DFT results

crystal	space group	case	theory	remark	isotropic ²⁹Si hyperfine parameter A_iso [MHz]	anisotropic HF interaction constant b for ²⁹Si (defined by A∥ = a + 2b) [MHz]
diamond cubic silicon	Fd-3m	substitutional Pt atom complexed with the O interstitial, charge -1, spin 1/2, about Cs symmetry, nucleus: Si with 4 Si at 2.35 to 2.37 Å, 3.81 Å from the atom with the most spin, mean of 2 alike	DD-PBE0 on HSE06 geometries	sensitive to the k-mesh; rough, as it's sensitive to the k-mesh; the isotropic part lacks core polarization	-29.8	-3.24